{"formula": "Fr2TlAlF6", "sg": "Fm-3m", "xc": "HSE", "computed E_g (direct) [eV]": 6.90}
{"formula": "Hg3Te2I2", "sg": "R32", "xc": "HSE", "computed E_g (direct) [eV]": 2.47, "measured": "Hg3Te2I2 (C2/c): band gap = 1.93 eV"}
{"formula": "SrAs", "sg": "P-62m", "xc": "HSEsol", "computed E_g (direct) [eV]": 1.51, "density [g cm⁻³]": 4.50, "ΔE vs. competing phases [meV atom⁻¹]": -31}
{"formula": "BeCN2", "sg": "Pc", "case": "no spin", "xc": "r²SCAN", "computed E_g (direct) [eV]": 2.38}
{"formula": "RbK2Br3", "sg": "I4/mmm", "xc": "HSE", "computed E_g (direct) [eV]": 5.61}
{"formula": "CoO(OH)", "sg": "Pnma", "xc": "r2SCAN+rVV10", "computed E_g (direct) [eV]": 1.79}
{"formula": "TlAlCrF7", "sg": "P-1", "xc": "HSE", "computed E_g (direct) [eV]": 4.86}
{"formula": "MnPoBr6", "sg": "R-3", "xc": "r2SCAN+U+rVV10", "computed E_g (direct) [eV]": 2.82}
{"formula": "Li2AlBO4", "sg": "Pmn2_1", "xc": "r²SCAN", "computed E_g (direct) [eV]": 6.11}
{"formula": "BiNiO(AsO4)", "sg": "P-1", "xc": "r2SCAN+U", "computed E_g (direct) [eV]": 3.70}
{"formula": "WICl3", "sg": "C2/m", "xc": "HSEsol", "computed E_g (direct) [eV]": 1.09, "density [g cm⁻³]": 4.84, "ΔE vs. competing phases [meV atom⁻¹]": 55}
{"formula": "CaTiF6", "sg": "Fm-3m", "xc": "r2SCAN0", "computed E_g (direct) [eV]": 8.42, "density [g cm⁻³]": 2.43, "ΔE vs. competing phases [meV atom⁻¹]": -62}
{"formula": "TlGe3SbTe5", "sg": "R3m", "xc": "HSEsol", "computed E_g (direct) [eV]": 0.75, "density [g cm⁻³]": 6.83, "ΔE vs. competing phases [meV atom⁻¹]": 19}
{"formula": "Th2SiTe2", "sg": "P-3m1", "xc": "HSE", "computed E_g (direct) [eV]": 0.58}
{"formula": "Na2BeCl4", "sg": "Fddd", "xc": "r²SCAN", "computed E_g (direct) [eV]": 5.95}
{"formula": "PNH3I3", "sg": "Cm", "xc": "HSE", "computed E_g (direct) [eV]": 2.76}
{"formula": "RbCoCl3", "sg": "Pm-3m", "xc": "r²SCAN", "computed E_g (direct) [eV]": 0.98}
{"formula": "Ac2SeF4", "sg": "R3m", "xc": "r2SCANh", "computed E_g (direct) [eV]": 4.64, "density [g cm⁻³]": 7.85, "ΔE vs. competing phases [meV atom⁻¹]": 85}
{"formula": "S2O3Cl4", "sg": "P3", "xc": "HSE", "computed E_g (direct) [eV]": 3.37}
{"formula": "KTl2Ag3S3", "sg": "R-3c", "xc": "HSE", "computed E_g (direct) [eV]": 1.33}
{"formula": "orthorhombic perovskite CuSeO3", "xc": "r2SCAN+rVV10", "computed E_g (direct) [eV]": 1.27}
{"formula": "Rb2Pb3O7", "sg": "C2", "xc": "r2SCAN+rVV10", "computed E_g (direct) [eV]": 0.75}
{"formula": "VSbO5", "sg": "Cc", "xc": "r2SCAN+U", "computed E_g (direct) [eV]": 2.46}
{"formula": "Na2PtBr6", "sg": "P-31m", "xc": "HSE", "computed E_g (direct) [eV]": 2.29}
{"formula": "ThOs4As12", "sg": "Im-3", "xc": "HSE", "computed E_g (direct) [eV]": 1.14}
{"formula": "KCdHfF7", "sg": "Cmcm", "xc": "HSE", "computed E_g (direct) [eV]": 7.46}
{"formula": "Mg2CdZn2Te5", "sg": "I-4m2", "xc": "HSEsol", "computed E_g (direct) [eV]": 2.26, "density [g cm⁻³]": 4.96, "ΔE vs. competing phases [meV atom⁻¹]": 13}
{"formula": "Li7NbO6", "sg": "R3", "xc": "r²SCAN", "computed E_g (direct) [eV]": 4.49}
{"formula": "NbSiSe4Br4", "sg": "P-1", "xc": "HSE", "computed E_g (direct) [eV]": 1.77}
{"formula": "KLiCd3S4", "sg": "I-4m2", "xc": "HSEsol", "computed E_g (direct) [eV]": 2.00, "density [g cm⁻³]": 3.91, "ΔE vs. competing phases [meV atom⁻¹]": 157}
{"formula": "CsSc2InSe4", "sg": "R-3m", "xc": "HSE", "computed E_g (direct) [eV]": 2.00}
{"formula": "AgAsSe2", "sg": "P2_1/c", "xc": "HSE", "computed E_g (direct) [eV]": 0.74, "measured": "AgAsSe2 (rocksalt (B1), Fm-3m): band gap = 0.9 eV"}